electron-induced cleavage of a free Mo(CO)₂(PF₃) molecule into neutral Mo(CO)(PF₃), the CO⁺ fragment ion and 2 outgoing electrons by B2GP-PLYP-D3(BJ)//ωB97X-D3(BJ) (remark: not checked against measurements; a ground state's spin is unsure) -> 0 K thermochemical threshold energy 16.92 eV
the gas-phase dissociative ionization e⁻ + SiClBr2I → SiBr2I⁺ + Cl + 2 e⁻ by B2GP-PLYP-D3(BJ)//ωB97X-D3(BJ) (remark: not checked against measurements) -> 0 K thermochemical threshold energy 11.76 eV
the gas-phase ion-pair formation e⁻ + SnCl3(NHMe) → SnCl2(NHMe)⁺ + Cl⁻ + e⁻ by r2SCAN-D4//ωB97X-D3(BJ) (remark: not checked against measurements) -> 0 K thermochemical threshold energy 7.83 eV
gas-phase dissociative electron attachment e⁻ + SiMe3(CH2tBu) → SiMe3⁻ + CH2tBu by PBE0-D3(BJ)//ωB97X-D3(BJ) (remark: not checked against measurements) -> 0 K thermochemical threshold energy 2.87 eV
InBr + F⁺ + 2e⁻ channel in the electron ionization of gas-phase InFBr by r2SCAN-D4//ωB97X-D3(BJ) (remark: not checked against measurements) -> 0 K thermochemical threshold energy 20.48 eV
gas-phase dissociative electron attachment e⁻ + HfCp2(NH2) → HfCp2 + NH2⁻ by B2GP-PLYP-D3(BJ)//ωB97X-D3(BJ) (remark: not checked against measurements; a ground state's spin is unsure) -> 0 K thermochemical threshold energy 3.97 eV
gas-phase electron-impact dissociative ionization e + SiF₂(OSiH₃) → SiF₂⁺ + SiH₃O + 2e by B2GP-PLYP-D3(BJ)//ωB97X-D3(BJ) (remark: not checked against measurements) -> 0 K thermochemical threshold energy 14.39 eV
polar dissociation of an isolated SiI₃ molecule to SiI₂⁺ and I⁻ by electron impact by ωB97M-V//ωB97X-D3(BJ) (remark: not checked against measurements) -> 0 K thermochemical threshold energy 7.22 eV
gas-phase ion-pair formation e⁻ + MoCp(CO)2 → MoCp(CO)⁻ + CO⁺ + e⁻ by B2GP-PLYP-D3(BJ)//ωB97X-D3(BJ) (remark: not checked against measurements; a ground state's spin is unsure) -> 0 K thermochemical threshold energy 15.59 eV
gas-phase dissociative ionization e⁻ + Ge(OH)(OtBu) → Ge(OH)⁺ + OtBu + 2 e⁻ by ωB97M-V//ωB97X-D3(BJ) (remark: not checked against measurements) -> 0 K thermochemical threshold energy 10.78 eV
gas-phase negative-ion formation process PtF + e⁻ → F⁻ + Pt by PBE0-D3(BJ)//ωB97X-D3(BJ) (remark: not checked against measurements; a ground state's spin is unsure) -> 0 K thermochemical threshold energy 0.21 eV
gas-phase dissociative ionization e⁻ + Mo(NtBu)2Br2 → Mo(NtBu)Br2 + NtBu⁺ (rearranged) + 2 e⁻ by r2SCAN-D4//ωB97X-D3(BJ) (remark: not checked against measurements; the double hybrid and the other functionals disagree) -> 0 K thermochemical threshold energy 10.38 eV
dissociative attachment process e + CHCl → H⁻ + CCl in the gas phase by ωB97M-V//ωB97X-D3(BJ) (remark: not checked against measurements; a ground state's spin is unsure) -> 0 K thermochemical threshold energy 2.61 eV
gas-phase dissociative electron attachment e⁻ + AlH(NHtBu) → Al(NHtBu) + H⁻ by ωB97M-V//ωB97X-D3(BJ) (remark: not checked against measurements) -> 0 K thermochemical threshold energy 0.86 eV
gas-phase dissociative ionization e⁻ + HfCp(NH2)3 → Hf(NH2)3 + Cp⁺ + 2 e⁻ by ωB97M-V//ωB97X-D3(BJ) (remark: not checked against measurements) -> 0 K thermochemical threshold energy 12.72 eV
the gas-phase dissociative ionization e⁻ + V(SH)4 → V(SH)3 + SH⁺ + 2 e⁻ by PBE0-D3(BJ)//ωB97X-D3(BJ) (remark: not checked against measurements) -> 0 K thermochemical threshold energy 12.92 eV
CFClI + Br⁺ + 2e⁻ channel in the electron ionization of gas-phase CFClBrI by B2GP-PLYP-D3(BJ)//ωB97X-D3(BJ) (remark: this method's mean absolute error is over its lab check's limit) -> 0 K thermochemical threshold energy 14.10 eV
the gas-phase ion-pair formation e⁻ + InMe2(NiPr2) → InMe(NiPr2)⁺ + CH3⁻ + e⁻ by ωB97M-V//ωB97X-D3(BJ) (remark: not checked against measurements) -> 0 K thermochemical threshold energy 8.23 eV
gas-phase ion-pair formation e⁻ + SiEtF3 → SiEtF2⁺ + F⁻ + e⁻ by B2GP-PLYP-D3(BJ)//ωB97X-D3(BJ) (remark: not checked against measurements) -> 0 K thermochemical threshold energy 11.10 eV
gas-phase dissociative electron attachment e⁻ + acnac → CH3C(O)CHC(CH3)NCH2⁻ + H, parent molecule: the neutral radical of the 4-methylamino-3-penten-2-onato ligand by PBE0-D3(BJ)//ωB97X-D3(BJ) (remark: not checked against measurements) -> 0 K thermochemical threshold energy 1.05 eV
polar dissociation of an isolated WO₂I₂ molecule to WO₂I⁺ and I⁻ by electron impact by ωB97M-V//ωB97X-D3(BJ) (remark: not checked against measurements) -> 0 K thermochemical threshold energy 9.36 eV
BBr₂(CO) + Br⁺ + 2e⁻ channel in the electron ionization of gas-phase BBr₃(CO) by CCSD(T)//ωB97X-D3(BJ) (remark: not checked against measurements) -> 0 K thermochemical threshold energy 14.47 eV
BH(NH₃) + H⁺ + 2e⁻ channel in the electron ionization of gas-phase BH₂(NH₃) by PBE0-D3(BJ)//ωB97X-D3(BJ) (remark: not checked against measurements; a ground state's spin is unsure) -> 0 K thermochemical threshold energy 17.94 eV
gas-phase dissociative ionization e⁻ + c-C5HF7 → C5F7 (SMILES FC1=[C]C(F)(F)C(F)(F)C1(F)F) + H⁺ + 2 e⁻, parent molecule: 1,3,3,4,4,5,5-heptafluorocyclopentene by PBE0-D3(BJ)//ωB97X-D3(BJ) -> 0 K thermochemical threshold energy 18.58 eV